First-principles data

Rb3Ac3PaSe8 in #166 by r²SCAN+rVV10 → CBM effective mass 6.60 m₀
Y2CuZn2 in Immm by r2SCAN → E$_f$ -0.28 eV/atom
BaCuP2O7 in P-1 by r²SCAN+U → ⟨V$_{Bader}$⟩(Ba) 23.6 Å^3, ⟨V$_{Bader}$⟩(Cu) 10.3 Å^3, ⟨V$_{Bader}$⟩(P) 2.8 Å^3, ⟨V$_{Bader}$⟩(O) 14.7 Å^3
orthorhombic ordered Mg$_{0.5}$Zn$_{0.5}$V$_2$O$_5$ in Amm2 by r²SCAN+U → CBM effective mass 6.40 m₀
orthorhombic AuPt$_5$Mg$_6$ in Cmmm by r2SCAN → ⟨q$_{Bader}$⟩(Mg) 1.62 e, ⟨q$_{Bader}$⟩(Pt) -1.67 e, ⟨q$_{Bader}$⟩(Au) -1.36 e
Ag2Al2Te3S in C2 by GW (G₀W₀@r²SCAN) → calculated E$_g$ (direct) 2.44 eV, QP renormalization factor Z$_{VBM}$ 0.78, Z factor at the conduction band edge 0.80, calculated band gap including spin-orbit coupling 2.34 eV, calculated minimum direct band gap with spin-orbit coupling 2.34 eV
triclinic SrNaP$_3$O$_9$ in P$\bar{1}$ by r2SCAN → ⟨V$_{Bader}$⟩(Na) 8.5 Å^3, ⟨V$_{Bader}$⟩(Sr) 16.6 Å^3, ⟨V$_{Bader}$⟩(P) 2.9 Å^3, ⟨V$_{Bader}$⟩(O) 16.7 Å^3
orthorhombic Ir$_2$NbMg$_2$ in Cmmm by r2SCAN → unscreened free-electron (Drude) plasma energy 5.16 eV, smallest principal Drude plasma energy ħω_p 4.88 eV, lowest plasmon frequency 11.61 eV, solar energy absorption of an opaque layer 40 %, luminous transmittance of a 10 nm thick film 17 %, spectral width of the hyperbolic regime 0.00 eV
orthorhombic Ga$_6$V$_6$Zr in Immm by r2SCAN → shear modulus 67.6 GPa, Young's modulus 169 GPa, Poisson ratio (ν) 0.25, ρ 6.68 g/cm³, bulk modulus under hydrostatic loading 114 GPa, universal anisotropy 0.29
Cs3Ho3PuS8 in R-3m by r²SCAN+rVV10 (remark: 4f levels left out) → calculated E$_g$ (direct) 0.95 eV, calculated band gap including spin-orbit coupling 1.01 eV
orthorhombic PtPdEu in Imma by r2SCAN → abs. cross section per particle volume (small sphere in water, 400–700 nm) 17 μm²/μm³, abs. cross section per particle volume (small sphere in water, 700–1350 nm) 4.9 μm²/μm³
cubic AlCo$_4$S$_8$ in F$\bar{4}$3m by r2SCAN → ⟨V$_{Bader}$⟩(Co) 9.2 Å^3, ⟨V$_{Bader}$⟩(Al) 5.5 Å^3, ⟨V$_{Bader}$⟩(S) 21.8 Å^3
tetragonal SnAuTi$_2$ in I4/mmm by r2SCAN → C$_{11}$ 191 GPa, C$_{12}$ 111 GPa, C$_{13}$ 86.6 GPa, C$_{33}$ 215 GPa, C$_{44}$ 84.5 GPa, C$_{66}$ 90.6 GPa
monoclinic SnCa$_2$SrTe$_4$ in P2/m by r²SCAN+rVV10 → CBM effective mass 0.39 m₀
Hf2NiAl8 in P4/mmm by r2SCAN → shear modulus 72.4 GPa, Young's modulus 180 GPa, Poisson ratio (ν) 0.24, ρ 5.88 g/cm³, bulk modulus under hydrostatic loading 117 GPa, universal anisotropy 0.07
rhombohedral CdK$_4$Br$_6$ in R$\bar{3}$c by HSE06 → calculated E$_g$ (direct) 4.64 eV, calculated band gap including spin-orbit coupling 4.46 eV
tetragonal Y$_2$SiSe in I4$_1$/amd by r2SCAN → 4d-projected local density of states at the Fermi level per eV per yttrium atom 0.14, 3p-projected local density of states at the Fermi level per eV per silicon atom 0.19, 4p-projected local density of states at the Fermi level per eV per selenium atom 0.038
trigonal Ta$_3$TeI$_4$Cl$_3$ in P3m1 by r²SCAN+rVV10 → ⟨q$_{Bader}$⟩(Ta) 1.43 e, ⟨q$_{Bader}$⟩(Te) -0.46 e, ⟨q$_{Bader}$⟩(I) -0.49 e, ⟨q$_{Bader}$⟩(Cl) -0.63 e
orthorhombic PtNi$_2$Ta in Cmcm by r2SCAN → optical dielectric constant (real part, 633 nm) 13, imaginary relative permittivity (2nk) at 633 nm 32
Ba2Mg4AlGe3 in P-4m2 by r2SCAN → ρ 4.08 g/cm³
orthorhombic Cu$_2$Pd$_2$P in Ccc2 by r2SCAN → interband part of Im ε(ω) at a photon energy of 3 eV 14, interband part of Im ε(ω) at a photon energy of 5 eV 6.7
hexagonal Ho$_2$OSeF$_2$ in P6$_3$/m by r2SCAN → principal EFG component V$_{zz}$ at the O site 1.34 ×10²¹ V/m², asymmetry parameter of the electric field gradient at O 0.14, magnitude of the O quadrupole coupling constant 0.831 MHz, frequency of the uppermost O NQR line 0.248 MHz, principal EFG component V$_{zz}$ at the Se site -5.19 ×10²¹ V/m², asymmetry parameter of the electric field gradient at Se 0.49
HfPdAuZn in F-43m by r2SCAN → atomic volume 16.8 Å3/atom
monoclinic Pd$_8$TiSb$_2$ in C2/m by r2SCAN → ρλ product along the least favorable axis 33.7 ×10⁻¹⁶ Ω m²